Simulation summary

TiRuBe2 in #225 was studied in PBE, where its formation energy equals -0.29 eV per atom.
beta-PbO2 in P42/mnm was studied in r²SCAN with spin-orbit coupling, where its inversion energy by r2SCAN (negative if inverted) equals -0.43 eV.
CaNiZnSi in Cmcm (wavelength: 633, thickness: 10) was studied in PBEsol, for the best-conducting or the mean polarisation (remark: above a zero of ε1 at 3.07 eV that is too damped to count), where its energy of the lowest plasmon for the best-conducting or the mean polarisation equals 13.95 eV.
Y2MgCBr4 in #166 was studied in HSE06, where its calculated band gap equals 1.62 eV.